Calculated properties

tetragonal Si3Ge(112) [diamond structure (110)]/tetragonal CuGaS2(110) heterointerface by HSE06 hybrid DFT (remark: not checked against measurements) => conduction offset (film less substrate) -0.29 eV
triclinic IrAuAc2O8 [P-1], 197Au Mössbauer effect by r2SCAN meta-GGA => quadrupole splitting (Au) -2.55 mm/s, field gradient Vzz (Au) -21.0 ×10²¹ V/m², field gradient's asymmetry (Au) 0.96
MgZn4Se5 [P3m1], electrons by HSE06+SOC => Seebeck coefficient at 300 K (doping 1e+18 per cm³) -250 μV/K, Seebeck coefficient at 300 K (doping 1e+19 per cm³) -89 μV/K, Seebeck coefficient at 300 K (doping 1e+20 per cm³) -25 μV/K
Rh(111)/LaScO3(010) stack by r2SCAN+rVV10 (remark: this method failed a lab check: a work of adhesion's change between two substrates) => work of separation 1.22 J/m², work of adhesion (at most twice the metal's surface energy) 1.22 J/m², contact angle 123 degrees
trigonal ordered Sr0.5Ca0.5PdGa [P-3m1] by r2SCAN meta-GGA => daylight through a 10 nm film 46 %
tetragonal Ag4GeO5 [I4] by r2SCAN shifted to the HSE06 gap => refractive index at 589 nm 1.27
LaHfNbIr2 [I-4m2], 193Ir Mössbauer spectrum by r2SCAN meta-GGA => quadrupole splitting (Ir) -3.65 mm/s, field gradient Vzz (Ir) -23.4 ×10²¹ V/m², field gradient's asymmetry (Ir) 0.24
orthorhombic GeSe by HSE06+SOC => undoped Seebeck coefficient (600 K) -635 μV/K
Ni5Pt6Sb [Immm] by r2SCAN meta-GGA => field gradient's asymmetry (Sb) 0.07
monoclinic Ga2Ca3N4 [C2/c], gallium interstitial, at the chemical potential limit most favorable to the defect by r2SCAN with HSE06 band edges => formation energy with Fermi level at valence band top (charge +3) -0.62 eV
Sr6ZnIn [I4/mmm] by r2SCAN meta-GGA => states at Fermi level 0.52 per eV per atom, unenhanced Sommerfeld coefficient 9.76 mJ/(mol K²)
orthorhombic OsPr3O7 [Cmcm] by r2SCAN meta-GGA => field gradient Vzz (Os) 18.5 ×10²¹ V/m², field gradient's asymmetry (Os) 0.23, quadrupole coupling size (Os) 386 MHz, highest NQR line (Os) 195 MHz
tetragonal PdSe(001) deposited on tetragonal BaMoO4(001) by r2SCAN+rVV10 => work of separation 0.47 J/m²
hexagonal Al3MnHf3Ge2 [P-62m] by r2SCAN meta-GGA (remark: The state that began with all its spins parallel has lost its moments, and lies 2.8 meV per spin above this order in r2SCAN, which is far less than parallel spins do in the model. So its spins don't follow the model, and none of these values can be relied on) => Neel temperature 73 K, mean field temperature 171 K, magnon bandwidth 195 meV, fastest magnon speed 100 km/s
monoclinic YSbS3 [P21/m], interstitial hydrogen by DD-RSH-CAM => transition level above valence band (+1/-1) 1.15 eV, transition level below conduction band (+1/-1) 0.32 eV
orthorhombic AuYBaSi3 [Fmmm], 197Au Mössbauer effect by r2SCAN meta-GGA => quadrupole splitting (Au) 2.20 mm/s, field gradient Vzz (Au) 20.6 ×10²¹ V/m², field gradient's asymmetry (Au) 0.16
rhombohedral Ga2Ni15Y2 [R-3m] by r2SCAN+SOC => orbital moments (spins along c, Y) -0.005 μB, orbital moments (spins along a, Y) -0.005 μB
triclinic Ga2HgRb2Cl6 [P-1] by r2SCAN+rVV10 => quadrupole coupling size (Hg) 65.5 MHz, highest NQR line (Hg) 36.3 MHz
orthorhombic Co6TiSc5 [Cmmm] by r2SCAN+SOC => magnetic anisotropy constant 0.0051 MJ/m³, magnetic anisotropy energy 0.0008 meV per magnetic atom
monoclinic IrMgCa2O6 [C2/m] by r2SCAN meta-GGA => field gradient Vzz (Ir) 2.18 ×10²¹ V/m², field gradient's asymmetry (Ir) 0.96, quadrupole coupling size (Ir) 43.0 MHz, highest NQR line (Ir) 24.6 MHz
Ca6Si2N [Fm-3m] by r2SCAN meta-GGA => formation energy -0.64 eV per atom
cubic Au3Ni4YO12 [Im-3] by r2SCAN+U => field gradient Vzz (Au) -12.1 ×10²¹ V/m²
triclinic ordered Ta0.25Nb0.75Mn2 [P1] by r2SCAN meta-GGA => energy above hull 28 meV/atom
tetragonal NiMgO2 [I41/amd] by r2SCAN meta-GGA => Neel temperature 168 K, mean field temperature 435 K, Curie Weiss temperature -383 K
rhombohedral InYSe2 [R-3m], conduction electrons by HSE06+SOC => Seebeck coefficient at 300 K (doping 1e+18 per cm³) -633 μV/K, Seebeck coefficient at 300 K (doping 1e+19 per cm³) -436 μV/K, Seebeck coefficient at 300 K (doping 1e+20 per cm³) -246 μV/K, Seebeck coefficient at 300 K (doping 1e+21 per cm³) -94 μV/K
orthorhombic Fe4YSi2 [Pnnm] by r2SCAN+SOC => orbital moments (spins along b, Y) -0.009 μB, orbital moments (spins along b, Si) -0.003 μB, orbital moments (spins along a, Y) -0.011 μB, orbital moments (spins along a, Si) -0.002 μB
cotunnite-type CaF2, conduction electrons by HSE06+SOC => Seebeck coefficient at 600 K (doping 1e+18 per cm³) -504 μV/K, Seebeck coefficient at 600 K (doping 1e+19 per cm³) -308 μV/K, Seebeck coefficient at 600 K (doping 1e+20 per cm³) -132 μV/K
cubic DyNiSb(110) deposited on orthorhombic BaAu2P4(001) by r2SCAN+rVV10 => work of separation 1.90 J/m², interface dipole -1.38 eV
trigonal KNaTeO3·3H2O [P31c] by r2SCAN meta-GGA => rms displacement at 298 K (K, c) 0.134 Å, rms displacement at 298 K (K, perpendicular to c) 0.144 Å, rms displacement at 298 K (Na, c) 0.131 Å, rms displacement at 298 K (Na, perpendicular to c) 0.125 Å, rms displacement at 298 K (H, c) 0.181 Å, rms displacement at 298 K (H, perpendicular to c) 0.171 Å
tetragonal BiPt5Ni [P4/mmm] by r2SCAN meta-GGA => plasma frequency 3.89 eV, rms Fermi velocity 3.98 ×10⁵ m/s, resistivity times mean free path 14.5 ×10⁻¹⁶ Ω m², lowest plasma frequency 3.38 eV, highest plasma frequency 4.12 eV, resistivity times mean free path along best axis 13.1 ×10⁻¹⁶ Ω m²
orthorhombic Zn6PtPd [Fmmm] by r2SCAN meta-GGA => field gradient Vzz (Pt) -9.22 ×10²¹ V/m², field gradient's asymmetry (Pt) 0.55
Heusler GaTiCo2 by r2SCAN+SOC => magnetic anisotropy constant -0.61 MJ/m³, magnetic anisotropy energy -0.093 meV per magnetic atom